DFT results

## gas-phase dissociation Fe(CO)3(NMe3) → Fe(CO)3 + NMe3
r2SCAN-D4//ωB97X-D3(BJ) results
remark: not checked against measurements
energy required to break the bond at T = 0 K: 1.50 eV

## Te(NCO)₂ → Te(NCO) + NCO (gas phase)
B2GP-PLYP-D3(BJ)//ωB97X-D3(BJ) results
remark: not checked against measurements
energy required to break the bond at T = 0 K: 2.59 eV